First-principles data

Calculations on the reaction Ni(CO)4* → Ni(CO)3* + CO* on Al/Ni-terminated NiAl(110) precovered with 5.3 CH3 per nm² (surface cell area 0.94 nm²) with rev-vdW-DF2 (remark: counts from the reactant's rearranged layer; the top may be too high, as its layer is in a higher form than the reactant's) yield a transition-state Ni–C bond length for the bond being broken of 2.33 angstrom, a TS imaginary mode frequency with a frozen slab (absolute value) of 13 cm⁻¹, a transition-state net Bader charge of the adsorbate of -1.44 e and a ZPE difference between transition state and initial state of -0.04 eV.